{"formula": "CHCHNCH adspecies on the Al termination of NiAl(100)", "xc": "rev-vdW-DF2", "closest C(ads)–Al(surf) contact [Å]": 2.11, "closest N(ads)–Al(surf) contact [Å]": 1.95, "C–H bond length in the adsorbate [Å]": 1.10, "C–C bond distance in the adsorbate [Å]": 1.43, "longest C–N bond in the adsorbed species [Å]": 1.51}